First-principles data

Q: What does r²SCAN give for the (010) orthorhombic CaY5Ag6 surface (No. 65)?
A: The specific surface energy is 0.99 J/m^2.

Task: estimate the r²SCAN result for the (107) surface of Mn3Si4 (I4/mmm).
Answer: electron work function 4.60 eV

Task: estimate the r²SCAN result for hexagonal Hf5Ge3C (No. 193) (NM calculation).
Answer: ρ 12.16 g/cm³, cohesive energy per atom 6.53 eV atom⁻¹ and density of states at the Fermi level 0.513 per eV per atom

Task: estimate the r²SCAN result for monoclinic PbZrO4 (No. 13).
Answer: high-frequency dielectric constant ε∞ (r2SCAN) 5.41

Q: What does r2SCAN+rVV10 give for monoclinic LiBeBO3 (No. 14)?
A: The B0 is 102 GPa.

Q: What does r²SCAN give for the (130) tetragonal KLi3SiO4 surface (No. 87)?
A: The specific surface energy is 0.76 J/m^2.

Q: What does r²SCAN give for tetragonal CoNi6Al (No. 123)?
A: The volume is 10.8 Å³ per atom.

Q: What does DD-r2SCANH with spin-orbit coupling give for tetragonal CuGa2AsS2 (No. 119)?
A: The smallest vertical gap relative to the band gap Eg, both from DD-r2SCANH is 0.00 eV.